Computed values

c-BN, interstitial H paired with a missing B atom (H_i–v_B), charge +1, spin 3/2, about C3v symmetry, nucleus: N with 4 B at 1.56 to 1.57 Å, 2.41 Å from the atom with the most spin, mean of 6 alike | PBEsol on HSE06 geometries (remark: a state with opposed spins is lower; not HSE06's ground state; not a gapped ground state in this method) | ¹⁴N isotropic hyperfine coupling constant 1.86 MHz | ¹⁴N anisotropic hyperfine constant b (A∥ = a + 2b) 0.95 MHz | ¹⁴N NQCC 0.27 MHz | spin density integrated over the atom's Voronoi cell 0.052 electrons
grain-boundary S in fcc Ag, S11 (113)[1-10] symmetric tilt boundary, area per solute atom of 0.70 nm² | PBEsol (remark: only its sign in r2SCAN was checked against measurements) | effect of solute on work of separation, per solute atom, Rice-Wang (positive = cohesion-enhancing, negative = embrittling), ground-state solute site on either fracture surface -1.28 eV
amorphous In-Zn mixed oxide with a molar In-to-Zn ratio of 1:2, Zn atom (bonded to 4 O; 2.89 Å from the defect) at an O vacancy (charge 0; the missing O was bonded to 2 In and 1 Zn; nearest metals In at 1.6 Å, Zn at 1.6 Å, In at 2.1 Å, Zn at 2.9 Å and Zn at 3.2 Å) | r2SCAN (remark: not checked against measurements; a learned potential made the glass; with the core hole its sign may differ) | initial-state Zn 1s binding energy relative to the average for zinc in the defect-free film -0.04 eV | initial-state ΔBE(Zn 1s) vs. the same atom without the defect 0.13 eV
hydroxylated (-111) surface of monoclinic HfO2 with 2.3 terminal OH/nm² and 2.3 bridging OH/nm², band of the bend of CH bonded to two C and Ru (the 4th highest in wavenumber of 4 such; 6 modes per cell) at the reacting site after the step O-H* + Ru(EtCp)(dmpd) → O-Ru(EtCp)* + Hdmpd (dmpd = 2,4-dimethylpentadienyl), simulation cell of 1.3 nm² | r²SCAN+rVV10 (remark: not checked against measurements; the product may have lower forms) | infrared band strength per cell for out-of-plane polarisation 19 km/mol
cubic CaF2, missing F atom (VF), net magnetization 1 μB (q = 0), 0 μB (q = -1) | HSE06 (remark: such barriers missed their lab check, and real ones can be far lower) | E_b,n (classical, CC diagram, q = 0 before capture) 0.02 eV | E_b (Marcus), electron capture, q = 0 0.02 eV
Ge(110):H (1 H per top Ge), etch step (*Ge)(*GeH)GeF2 + H2O(g) → (*GeH)GeF2(OH) + *GeH (H2O breaking the Ge-Ge back bond; once the site has reacted with 1 HF), in-plane cell area of 1.36 nm² | rev-vdW-DF2//r²SCAN+rVV10 (remark: r2SCAN+rVV10 missed its lab check on barriers; a higher saddle may lie on the way; the saddle covers only part of the step) | E_a (from the adsorbed state) 0.83 eV | barrier height relative to the separated reactants 0.61 eV | backward barrier 0.81 eV | overall activation energy (maximum energy increase from any state to any subsequent state) 0.83 eV
gaseous MnCp(CO)2(NCMe), name: (acetonitrile)dicarbonyl(cyclopentadienyl)manganese | B2GP-PLYP-D3(BJ)//ωB97X-D3(BJ) (remark: not checked against measurements) | ionisation energy (vertical) 7.14 eV
α-cristobalite SiO2(101) with a single-silanol density of 4.9 × 10^14 cm⁻², etch step (*O)3Si(OH) + HF(g) + NH3(g) → (*O)2SiF(OH) + *OH + NH3(g) (HF breaking the Si-O back bond, with NH3 as the proton's relay), cell area 1.63 nm² | ωB97M-V//r²SCAN+rVV10 with a CCSD(T) cluster correction (remark: not checked against measurements) | energy of reaction between the separated reactants and the separated products 0.04 eV